Task: estimate the r2SCAN meta-GGA result for Nb2CSb(11-20) (#166) (t_film = 9.8 Å).
Answer: mean distance to the closest neighbouring atom 2.355 angstrom, film thickness (nucleus to nucleus) 8.758 angstrom and minimum interatomic distance 2.109 angstrom

Task: estimate the HSE06 hybrid DFT result for HgZn2S3(11-20) (#160) (t_film = 7.8 Å).
Answer: mean distance to the closest neighbouring atom 2.322 angstrom, film thickness (nucleus to nucleus) 6.729 angstrom and minimum interatomic distance 2.247 angstrom

Q: What does DFT (PBEsol) give for a (100) film of Ta2Al3 (about 9 Å thick, with Ge for the outermost Al)?
A: The mean distance to the closest neighbouring atom is 2.650 angstrom, the thickness d from the bottommost to the topmost atom is 8.359 angstrom and the first-neighbor distance from a substitutional site to the film's host atoms is 2.646 angstrom.

Q: What does DFT (PBEsol) give for InAl3N2As2(11-20) (#156) (t_film = 7.3 Å)?
A: The mean distance to the closest neighbouring atom is 2.086 angstrom, the film thickness (nucleus to nucleus) is 6.663 angstrom and the minimum interatomic distance is 1.801 angstrom.

Q: What does DFT (PBEsol) give for the (101) surface of Hf3Mn2Fe (P4/mmm) (11.8 Å film)?
A: The mean distance to the closest neighbouring atom is 2.575 angstrom, the film thickness (nucleus to nucleus) is 11.62 angstrom and the minimum interatomic distance is 2.350 angstrom.

Task: estimate the r2SCAN meta-GGA result for the (11-20) surface of SrCuBi (R3m) (4.6 Å film).
Answer: mean distance to the closest neighbouring atom 2.821 angstrom, film thickness (nucleus to nucleus) 3.915 angstrom and minimum interatomic distance 2.592 angstrom

Q: What does r2SCAN meta-GGA give for Sr2Bi2O2Se3(010) (#12) (t_film = 4.1 Å)?
A: The mean distance to the closest neighbouring atom is 2.333 angstrom, the film thickness (nucleus to nucleus) is 2.543 angstrom and the minimum interatomic distance is 2.080 angstrom.

Task: estimate the r2SCAN meta-GGA result for HfNiAuAl(10-10) (#164) (t_film = 3.7 Å).
Answer: mean distance to the closest neighbouring atom 2.499 angstrom, film thickness (nucleus to nucleus) 2.928 angstrom and minimum interatomic distance 2.366 angstrom

Task: estimate the r2SCAN meta-GGA result for the (110) surface of ScZrP2 (P4/mmm) (7.9 Å film).
Answer: mean distance to the closest neighbouring atom 2.581 angstrom, film thickness (nucleus to nucleus) 5.514 angstrom and minimum interatomic distance 2.478 angstrom

Q: What does HSE06 hybrid DFT give for Ca2RhF8(001) (#12) (t_film = 8.5 Å)?
A: The mean distance to the closest neighbouring atom is 1.984 angstrom, the film thickness (nucleus to nucleus) is 6.944 angstrom and the minimum interatomic distance is 1.858 angstrom.

Task: estimate the DFT (PBEsol) result for MnFe2Ni3(100) (#129) (t_film = 7.0 Å).
Answer: mean distance to the closest neighbouring atom 2.444 angstrom, film thickness (nucleus to nucleus) 5.756 angstrom and minimum interatomic distance 2.409 angstrom

Task: estimate the r2SCAN meta-GGA result for BaPdSn(110) (#198) (t_film = 10.0 Å).
Answer: mean distance to the closest neighbouring atom 2.785 angstrom, film thickness (nucleus to nucleus) 8.971 angstrom and minimum interatomic distance 2.562 angstrom

Task: estimate the r2SCAN meta-GGA result for TaCu2Al(110) (#99) (t_film = 9.9 Å).
Answer: mean distance to the closest neighbouring atom 2.523 angstrom, film thickness (nucleus to nucleus) 8.181 angstrom and minimum interatomic distance 2.434 angstrom

Task: estimate the r2SCAN meta-GGA result for the (11-20) surface of La2Pd2SiAs (P-6m2) (6.4 Å film).
Answer: mean distance to the closest neighbouring atom 2.642 angstrom, film thickness (nucleus to nucleus) 4.704 angstrom and minimum interatomic distance 2.355 angstrom

Task: estimate the r2SCAN meta-GGA result for the (010) surface of Nb2W2Mo (Fmm2) (9.0 Å film).
Answer: mean distance to the closest neighbouring atom 2.724 angstrom, film thickness (nucleus to nucleus) 6.905 angstrom and minimum interatomic distance 2.689 angstrom

Q: What does DFT (PBEsol) give for Mn2Co2SiGe(11-20) (#187) (t_film = 7.9 Å)?
A: The mean distance to the closest neighbouring atom is 2.350 angstrom, the film thickness (nucleus to nucleus) is 6.430 angstrom and the minimum interatomic distance is 2.239 angstrom.

Q: What does HSE06 hybrid DFT give for BiAsS3(001) (#62) (t_film = 19.5 Å)?
A: The mean distance to the closest neighbouring atom is 2.418 angstrom, the film thickness (nucleus to nucleus) is 18.57 angstrom and the minimum interatomic distance is 2.275 angstrom.

Q: What does r2SCAN meta-GGA give for Sc4Rh5In(110) (#123) (t_film = 9.1 Å)?
A: The mean distance to the closest neighbouring atom is 2.687 angstrom, the film thickness (nucleus to nucleus) is 7.367 angstrom and the minimum interatomic distance is 2.622 angstrom.

Task: estimate the DFT (PBEsol) result for dicalcium plumbide(100) (#62) (t_film = 11.0 Å).
Answer: mean distance to the closest neighbouring atom 3.175 angstrom, film thickness (nucleus to nucleus) 10.42 angstrom and minimum interatomic distance 3.085 angstrom

Task: estimate the DFT (PBEsol) result for a (11-20) film of SrCaRhGa (about 11 Å thick (on the ordered crystal's own axes), with Sn for the outermost Ga).
Answer: mean distance to the closest neighbouring atom 2.702 angstrom, thickness d from the bottommost to the topmost atom 9.302 angstrom and first-neighbor distance from a substitutional site to the film's host atoms 2.576 angstrom

Task: estimate the r2SCAN meta-GGA result for Sc3GeS2(001) (#71) (t_film = 16.7 Å).
Answer: mean distance to the closest neighbouring atom 2.622 angstrom, film thickness (nucleus to nucleus) 15.15 angstrom and minimum interatomic distance 2.549 angstrom

Q: What does r2SCAN meta-GGA give for TaGeSb(100) (#129) (t_film = 7.4 Å)?
A: The mean distance to the closest neighbouring atom is 2.706 angstrom, the film thickness (nucleus to nucleus) is 5.700 angstrom and the minimum interatomic distance is 2.576 angstrom.

Task: estimate the r2SCAN meta-GGA result for ZrTi2VN4(11-20) (#166) (t_film = 6.0 Å).
Answer: mean distance to the closest neighbouring atom 1.987 angstrom, film thickness (nucleus to nucleus) 4.814 angstrom and minimum interatomic distance 1.899 angstrom

Q: What does DFT (PBEsol) give for CaCoPdGe2(100) (#119) (t_film = 8.1 Å)?
A: The mean distance to the closest neighbouring atom is 2.474 angstrom, the film thickness (nucleus to nucleus) is 6.352 angstrom and the minimum interatomic distance is 2.304 angstrom.